Q: What does rev-vdW-DF2//r2SCAN+rVV10 give for the reaction Sb(CH3)3(g) → Sb(CH3)2* + CH3* (dissociative adsorption) at two neighbouring rebonded atoms at a step's foot (bare Si and bare Si) on otherwise H-covered Si(001)-2×1 with rebonded SB steps (4.73 nm² cell) (remark: r2SCAN+rVV10 missed its lab check on barriers)?
A: The energy barrier measured from the adsorbed state is 1.22 eV, the transition-state energy relative to the separated reactants is -0.28 eV and the barrier for the reverse reaction is 2.77 eV.

Task: estimate the RPBE//r2SCAN+rVV10 result for the reaction CH3* + H* → CH4(g) (recombinative desorption) at two neighbouring atoms of a step's edge (Ge-CH3 and Ge-H) on otherwise H-passivated Si(001)-2×1 surface with non-rebonded SB steps (periodic surface cell, 4.73 nm²) (remark: r2SCAN+rVV10 missed its lab check on barriers; a spin crossing wasn't calculated; a state with two lone dangling bonds may have a lower, spin-polarized form).
Answer: energy barrier 2.34 eV

Task: estimate the RPBE//r2SCAN+rVV10 result for the reaction N-H* + Si2Cl6 → N-Si(SiCl3)Cl2* + HCl (first ligand exchange; SiCl3 = trichlorosilyl) on β-Si3N4(0001) with 6.0 NH2 and 6.0 NH per nm² (1.50 nm² cell) (remark: r2SCAN+rVV10 missed its lab check on barriers).
Answer: energy barrier measured from the adsorbed state 0.70 eV and transition-state energy relative to the separated reactants 1.53 eV

Task: estimate the rev-vdW-DF2//r2SCAN+rVV10 result for the reaction Ru(EtCp)2 → C14H17Ru* + H* (by C-H scission; Ru(EtCp)2 = bis(ethylcyclopentadienyl)ruthenium) on bare Ru(0001) (1.01 nm² cell) (remark: r2SCAN+rVV10 missed its lab check on barriers; a higher saddle may lie on the way; crowded by its periodic images; the adsorbed molecule has a nearly broken bond).
Answer: reaction barrier from the adsorbed state 0.38 eV

Task: estimate the HSE06-D3(BJ)//r2SCAN+rVV10 with a CCSD(T) cluster correction result for the etch step (*O)3Si(CH3) + HF(g) + HF(g) → (*O)2SiF(CH3) + *OH + HF(g) (HF breaking the Si-O back bond, with a second HF as the proton's relay) on amorphous SiO2 with 4.1 Si-CH3 per nm² (at the Si that starts bonded to O at 1.61, O at 1.64, O at 1.66 and C at 1.84 Å, whose 1.66 Å bond breaks, 1.45 nm² cell) (remark: r2SCAN+rVV10 missed its lab check on barriers; may include the release of crowding strain; one patch of a glass that a learned potential made; one site of one small amorphous model).
Answer: activation energy Ea with respect to the adsorbed reactant state 1.28 eV, transition-state energy relative to the separated reactants 0.49 eV and reverse activation barrier with respect to the adsorbed final state 2.35 eV

Task: estimate the rev-vdW-DF2 on r2SCAN+rVV10 geometries result for the reaction Si-Si + H2 → Si-H + H-Si of one molecule with one Si-Si bond in hydrogenated amorphous silicon carbide (a-SiC:H, 42 at.% H, Si40C44H60 cell) (for the bond with the lowest-lying transition state identified) (remark: barely checked against measurements; the glass is a bond-switching model; probably about 0.2 eV too low, to judge by coupled cluster on molecules).
Answer: ΔE‡ relative to the molecule's lowest minimum beside the bond 1.44 eV

Task: estimate the RPBE//r2SCAN+rVV10 result for the reaction RuCpEt(CO)2 → C9H9O2Ru* + H* (by C-H scission; RuCpEt(CO)2 = dicarbonyl(cyclopentadienyl)(ethyl)ruthenium) on pristine Mo(110) (simulation cell cross-section 1.12 nm²) (remark: r2SCAN+rVV10 missed its lab check on barriers).
Answer: reaction barrier from the adsorbed state 0.39 eV and transition-state energy relative to the separated reactants -0.94 eV

Q: What does HSE06-D3(BJ)//r2SCAN+rVV10 give for the reaction Zn (adatom) + In (top layer) → Zn (top layer) + In (adatom) (an adatom's exchange into the top layer) on clean InN (11-20) (periodic surface cell, 1.40 nm²) (remark: not checked against measurements)?
A: The energy barrier is 1.34 eV and the barrier for the reverse reaction is 1.75 eV.

Task: estimate the r2SCAN+rVV10 result for the reaction GeCl4(g) → GeCl3* + Cl* (dissociative adsorption; the two halves go to facing atoms of two dimer rows) at whichever two nearby dimer atoms give the lowest path (bare Ge and bare Ge) on 2×1-reconstructed clean Ge(001) (periodic surface cell, 2.56 nm²) (remark: this method missed its lab check on barriers; a barrierless path may exist).
Answer: energy barrier measured from the adsorbed state 0.19 eV, transition-state energy relative to the separated reactants -0.27 eV, barrier for the reverse reaction 1.79 eV and energetic span δE, max(Ej − Ei) with state j after state i 0.19 eV